r2SCAN predicts that Cd$_{3}$HgS$_{3}$Se [P3m1, No. 156] (remark: doubtful: it includes the strain energy of another functional's geometry) has a formation enthalpy of -0.66 eV atom⁻¹.